Simulation summary

We ran r²SCAN+rVV10 on the reaction (O)2Hf(NEtMe)2* + H2O → (O)2Hf(NEtMe)(OH)* + HNEtMe (co-reactant's ligand exchange; following O-H* + Hf(NEtMe)4 → O-Hf(NEtMe)3* + HNEtMe and then O-H* + O-Hf(NEtMe)3* → (O)2Hf(NEtMe)2* + HNEtMe; the grafted Hf is bonded to two O of the surface) on OH-covered a-SiO2 with 4.1 OH nm⁻² (surface supercell of 1.45 nm²) (remark: this method missed its lab check on barriers; one patch of a glass that a learned potential made; the reference surface relaxed to a lower form) and found that its activation energy with respect to the adsorbed reactant is 0.22 eV, its relative energy of the transition state (zero = separated reactants) is -0.69 eV, its activation energy of the reverse reaction starting from the adsorbed products is 0.77 eV and its effective energy barrier including the desorption step (largest climb from any state to any later state) is 1.17 eV.
We ran HSE06-D3(BJ)//r²SCAN+rVV10 with a CCSD(T) cluster correction on the reaction H(g) + CH3* → CH4(g) (abstraction by a radical) at a surface C atom on otherwise hydrogen-terminated 4H-SiC(000-1) surface (H on an adjacent C atom, 0.98 nm² surface cell) (remark: r2SCAN+rVV10 missed its lab check on barriers) and found that its ΔE‡ relative to the adsorbed reactants is 1.24 eV, its transition state energy ETS referenced to the non-interacting reactants is 1.24 eV, its Ea,rev (from adsorbed products) is 2.30 eV and its overall Ea (max. rise from any state to a later state, incl. desorption) is 1.24 eV.
When the reaction Ru(EtCp)(NC4H4) → Ru(EtCp)* + NC4H4* (Ru(EtCp)(NC4H4) = (ethylcyclopentadienyl)(pyrrolyl)ruthenium) on clean (110) surface of molybdenum (supercell area of 1.12 nm²) is calculated with optB88-vdW//r²SCAN+rVV10 (remark: r2SCAN+rVV10 missed its lab check on barriers; a higher saddle may lie on the way; the adsorbed molecule has a nearly broken bond), the energy barrier with respect to the adsorbed state is 0.23 eV.
When the reaction Ru(chd)(CO)3 → Ru(chd)(CO)2* + CO (neutral ligand's displacement; chd = 1,3-cyclohexadiene) on β-Si3N4(0001) with 6.0 NH2 and 6.0 NH per nm² (1.50 nm² cell) is calculated with rev-vdW-DF2//r²SCAN+rVV10 (remark: not checked against measurements; a lower path may exist), the activation energy with respect to the adsorbed reactant is 1.54 eV, the relative energy of the transition state (zero = separated reactants) is 1.03 eV, the activation energy of the reverse reaction starting from the adsorbed products is 0.51 eV and the effective energy barrier including the desorption step (largest climb from any state to any later state) is 1.54 eV.
When the reaction Si3H8(g) → Si2H5* + SiH3* (dissociative adsorption) at the two atoms of one dimer (bare Ge and bare Ge) on otherwise H-terminated Si(001)-(2×1) (surface supercell of 2.36 nm²) is calculated with RPBE//r²SCAN+rVV10 (remark: r2SCAN+rVV10 missed its lab check on barriers), the activation energy with respect to the adsorbed reactant is 0.79 eV, the relative energy of the transition state (zero = separated reactants) is 1.00 eV, the reverse activation barrier Ea(rev) is 2.25 eV and the overall activation energy, largest rise from any state to a later one is 1.00 eV.
We ran RPBE//r²SCAN+rVV10 on the reaction CH2* → CH* + H* (decomposition of an adsorbed fragment; the group's H moves to a surface Si atom that is two bonds from its site) bridging the two atoms of one dimer (Si and Si) on clean Si(001)-(2×1) apart from the reaction site (surface supercell of 2.36 nm²) (remark: r2SCAN+rVV10 missed its lab check on barriers) and found that its activation energy Ea is 2.24 eV and its reverse activation barrier Ea(rev) is 1.57 eV.
We ran r²SCAN+rVV10 on the reaction O-Hf(NEtMe)3* → O-HfH(NEtMe)2* + MeN=CHMe (β-hydride elimination; following O-H* + Hf(NEtMe)4 → O-Hf(NEtMe)3* + HNEtMe; the grafted Hf is bonded to two O of the surface) on hydroxylated m-HfO2(-111), OH_t = 2.3 nm⁻² and OH_br = 2.3 nm⁻² (t = terminal, br = bridging) (surface supercell of 1.31 nm²) (remark: not checked against measurements) and found that its activation energy Ea is 2.04 eV, its activation energy of the reverse reaction starting from the adsorbed products is 0.33 eV and its effective energy barrier including the desorption step (largest climb from any state to any later state) is 2.24 eV.
We ran optB88-vdW//r²SCAN+rVV10 on the reaction BuCHCH2 → C6H11* + H* (by C-H scission, with the H going to the surface's N; BuCHCH2 = 1-hexene) on clean TiN(100) surface (supercell area of 1.16 nm²) (remark: r2SCAN+rVV10 missed its lab check on barriers; crowded by its periodic images) and found that its energy barrier with respect to the adsorbed state is 1.23 eV.
When the reaction Et2S → C4H9S* + H* (by C-H scission; Et2S = diethyl sulfide) on clean (110) surface of tungsten (supercell area of 1.13 nm²) is calculated with r²SCAN+rVV10 (remark: this method missed its lab check on barriers), the energy barrier with respect to the adsorbed state is 0.62 eV and the ΔETS (vs. separated reactants) is -1.87 eV.
When the reaction C3H9OSi* + H2 → C3H10OSi + H* at a full inhibitor layer of hexamethyldisilazane (bound by SiMe3(NHSiMe3) + H* → SiC3H9* + SiC3H11N; 2.7 per nm²) on amorphous Al2O3 film surface with an areal OH density of 7.2/nm² (supercell area of 1.11 nm²) is calculated with rev-vdW-DF2//r²SCAN+rVV10 (remark: r2SCAN+rVV10 missed its lab check on layers' densities and losses; one patch of a glass that a learned potential made; the slab has a lower form), the energy barrier with respect to the adsorbed state is 1.67 eV, the ΔETS (vs. separated reactants) is 1.62 eV, the energy of the adsorbed products relative to the separated reactants is 0.99 eV, the energy of the separated products relative to the separated reactants is 2.08 eV and the product desorption energy is 1.09 eV.
We ran RPBE//r²SCAN+rVV10 on the etch step *Co + *Br → CoBr(g) (the Co is an adatom, and takes Br from the terrace) on Co(0001) with 1.2×10¹⁴ Br/cm² on its terrace (cell area 0.84 nm²) (remark: not checked against measurements) and found that its energy barrier is 0.25 eV.
We ran RPBE//r²SCAN+rVV10 on the etch step *RuO2 + *Cl → RuO2Cl(g) (the Ru is an adatom, and takes Cl from the terrace) on Ru(0001) with 4.0×10¹⁴ Cl/cm² on its terrace (cell area 1.01 nm²) (remark: not checked against measurements; a higher saddle may lie on the way) and found that its energy barrier is 0.43 eV and its Ea,rev (from the adsorbed products) is 0.17 eV.
When the reaction O-H* + Ru(acac)3 → O-Ru(acac)2* + Hacac (Ru(acac)3 = tris(acetylacetonato)ruthenium) on amorphous Ta2O5 film surface with an areal OH density of 4.7/nm² (supercell area of 1.27 nm²) is calculated with HSE06-D3(BJ)//r²SCAN+rVV10 (remark: r2SCAN+rVV10 missed its lab check on barriers; crowded by its periodic images; one patch of a glass that a learned potential made; the slab has a lower form), the energy barrier with respect to the adsorbed state is 1.78 eV and the ΔETS (vs. separated reactants) is -0.32 eV.
We ran rev-vdW-DF2//r²SCAN+rVV10 on the reaction H2 → H* + H* on a-MoO3 with 4.1 OH/nm² (Mo native oxide model) (supercell area of 1.46 nm²) (remark: r2SCAN+rVV10 missed its lab check on barriers; one patch of a glass that a learned potential made) and found that its energy barrier with respect to the adsorbed state is 1.60 eV and its ΔETS (vs. separated reactants) is 1.48 eV.
When the reaction SiH4(g) + Cl* → H* + SiH3Cl(g) (exchange with a surface group; the two bonds swap partners) at a surface Si atom on Cl-covered Si0.75Ge0.25(001)-2×1, coherently strained to Si (−1.0% in-plane strain) (surface supercell of 2.36 nm²) is calculated with r²SCAN+rVV10 (remark: not checked against measurements; one random arrangement of the alloy), the activation energy with respect to the adsorbed reactant is 1.53 eV, the relative energy of the transition state (zero = separated reactants) is 1.41 eV and the activation energy of the reverse reaction starting from the adsorbed products is 1.37 eV.
We ran rev-vdW-DF2//r²SCAN+rVV10 on the etch step (*Ge)GeBr3 → *GeBr + GeBr2(g) (GeBr2 leaving; once the site has reacted with 2 Br2) on Ge(100)-(2×1), with one Br on each dimer atom (1.28 nm² cell) (remark: r2SCAN+rVV10 missed its lab check on barriers; includes the strain of a crowded layer) and found that its reaction barrier is 0.18 eV.